| crystal | space group | system | theory | remark | result |
|---|---|---|---|---|---|
| ZnCd$_{7}$Te$_{8}$ | F-43m | Te-on-Zn antisite | HSE | further charges may be stable | transition level above valence band (+2/+1) 0.09 eV; transition level below conduction band (+2/+1) 1.52 eV; transition level above valence band (+1/0) 0.39 eV; transition level below conduction band (+1/0) 1.22 eV; transition level above valence band (0/-2) 1.38 eV; transition level below conduction band (0/-2) 0.23 eV |
| SiSeS | C2/m | F on Se's site | r²SCAN+rVV10 with HSE06 band edges | - | transition level above valence band (+1/0) 1.54 eV; transition level below conduction band (+1/0) 1.60 eV; transition level above valence band (0/-1) 2.40 eV; transition level below conduction band (0/-1) 0.74 eV |
| h-BN | P63/mmc | Mg on B's site next to Mg on B's site | PBE0 | Mg_B–Mg_B(+2) can rearrange into a lower defect; the host may rearrange around Mg_B–Mg_B(+2); the host may rearrange around Mg_B–Mg_B(+1); Mg_B–Mg_B can rearrange into a lower defect | transition level above valence band (+2/+1) 0.40 eV |
| GaZn$_{2}$AgO$_{4}$ | I-42m | H in an interstitial position | r²SCAN with HSE06 band edges | - | transition level above valence band (+1/0) 1.62 eV; transition level below conduction band (+1/0) 0.03 eV |